We ran vdW-DF-C09 on Cs2CuAuI6 (I4/mmm) and found that its formation energy from the elements is -1.17 eV atom⁻¹. When Hf3Zr2RuN6 (P3m1) is calculated with HSE06, the formation energy from the elements is -1.28 eV atom⁻¹. We ran LAK on KSrAs (P4/nmm) and found that its formation energy from the elements is -0.88 eV atom⁻¹. We ran r²SCAN on SrCa2Te3 (C2/c) and found that its formation energy from the elements is -1.95 eV atom⁻¹. When MnFe6Ga6 (Immm) is calculated with PBEsol, the formation energy from the elements is -0.17 eV atom⁻¹. We ran TPSS on Pb4CdS4Te (I4/m) (remark: doubtful: it includes the strain energy of another functional's geometry) and found that its formation energy from the elements is -0.49 eV atom⁻¹. We ran PBEsol on Zr8W (I4/mmm) and found that its formation energy from the elements is 0.08 eV atom⁻¹. When MgZnHg2SeTe3 (Amm2) is calculated with HSE06, the formation energy from the elements is -0.59 eV atom⁻¹. When Ag10Au2AlIn3 (Pmmm) is calculated with MACE-MPA-0 (machine-learned potential), the formation energy from the elements is -0.07 eV atom⁻¹. We ran r²SCAN on Cs3FeS4 (I4/mmm) (remark: not the ground state) and found that its formation energy from the elements is -0.85 eV atom⁻¹. We ran vdW-DF-C09 on Hf2VS4Te2 (P3m1) (remark: doubtful: it includes the strain energy of another functional's geometry) and found that its formation energy from the elements is -1.33 eV atom⁻¹. When MgCdHg2Te4 (I-42m) is calculated with PBEsol, the formation energy from the elements is -0.36 eV atom⁻¹. We ran PET-OMat-S (machine-learned potential) on Fe3Sn4 (C2/m) and found that its formation energy from the elements is 0.02 eV atom⁻¹. When VHf3S7Se (P3m1) is calculated with rVV10, the formation energy from the elements is -1.42 eV atom⁻¹. When TiPt2Al (P4/mmm) is calculated with MACE-MPA-0 (machine-learned potential), the formation energy from the elements is -0.98 eV atom⁻¹. When Ca2Ir4ZnSn3 (P-4m2) is calculated with HSE06, the formation energy from the elements is -0.49 eV atom⁻¹.